First-principles data

Within r2SCAN, Ba3ZrTi2O9 (P-3m1) is found to have a formation energy of -3.47 eV per atom.
Within r²SCAN+rVV10, YSc2GaN4 (Pmm2) is found to have a formation energy of -1.48 eV per atom.
Within rev-vdW-DF2, TiMo3 (Fm-3m) is found to have a formation energy of -0.12 eV per atom.
Na7NbO6 (R3) was studied in PBEsol, where its formation energy equals -1.73 eV per atom.
Within r2SCAN, K4Se3S (P3m1) is found to have a formation energy of -1.11 eV per atom.
RbIF6 (R-3m) was studied in r2SCAN, where its formation energy equals -2.05 eV per atom.
Within r2SCAN, Cd2SnSiN4 (I-4) is found to have a formation energy of -0.29 eV per atom.
Within r2SCAN, SrCuNiP2 (I-4m2) is found to have a formation energy of -0.74 eV per atom.
BaVNiSb2 (I-4m2) was studied in r2SCAN, where its formation energy equals -0.56 eV per atom.
Cu2YGaSe4 (I-42m) was studied in N12, where its formation energy equals -0.69 eV per atom.
MgPt4AgSb (P4/mmm) was studied in LDA, where its formation energy equals -0.40 eV per atom.
Within r2SCAN, GeC7 (P-43m) is found to have a formation energy of 0.70 eV per atom.
TiAu2Zn (P4/mmm) was studied in PBEsol, where its formation energy equals -0.36 eV per atom.
Y3InS (Pm-3m) was studied in PET-MAD-S 1.6 (machine-learned potential), where its formation energy equals -1.09 eV per atom.
Within PET-OMAD-S (machine-learned potential), InAlS3 (R3c) is found to have a formation energy of -0.81 eV per atom.
Within r2SCAN, SiGe3 (Cmcm) is found to have a formation energy of 0.01 eV per atom.
Within LDA, Zr2MoS6 (C2/m) (remark: doubtful) is found to have a formation energy of -1.51 eV per atom.
Within BEEF-vdW, YInGa (P3m1) is found to have a formation energy of -0.45 eV per atom.
B4N3P (Pm) was studied in r2SCAN, where its formation energy equals -0.64 eV per atom.
Fe4Ir (I4/m) was studied in r2SCAN, where its formation energy equals -0.13 eV per atom.
In experiments on SrF2 (Fm-3m), the formation enthalpy is -290 kcal/mol. Within SevenNet-l3i5 (machine-learned potential), cubic SrF2 is found to have a formation energy of -3.99 eV per atom.
SrCu2Sn (R-3m) was studied in MACE-MPA-0 (machine-learned potential), where its formation energy equals -0.28 eV per atom.
Ni4TeS3 (Pm) was studied in OFR2 (remark: doubtful: it includes the strain energy of another functional's geometry), where its formation energy equals -0.37 eV per atom.
Ag4Al (C2/m) was studied in TM (remark: doubtful: it includes the strain energy of another functional's geometry), where its formation energy equals -0.04 eV per atom.
LaGaSe2 (P2_1) was studied in PBEsol, where its formation energy equals -1.38 eV per atom.
Y6MoO12 (R-3) was studied in LDA (remark: doubtful: it includes the strain energy of another functional's geometry), where its formation energy equals -3.67 eV per atom.
HfRh2Pt (P4/mmm) was studied in RPA@PBEsol (remark: doubtful: it includes the strain energy of another functional's geometry), where its formation energy equals -0.92 eV per atom.
Ba3SrCa4Sb4 (Amm2) was studied in AM05 (remark: doubtful: it includes the strain energy of another functional's geometry), where its formation energy equals -0.93 eV per atom.
Ga5N2As3 (R3m) was studied in PBEsol, where its formation energy equals -0.11 eV per atom.
TiPdNiSn (F-43m) was studied in MACE-MPA-0 (machine-learned potential), where its formation energy equals -0.48 eV per atom.
Within r²SCAN+rVV10, CsKFeGeTe4 (I222) is found to have a formation energy of -0.58 eV per atom.
ScTiPt2 (P4/mmm) was studied in PET-OMat-S (machine-learned potential), where its formation energy equals -1.01 eV per atom.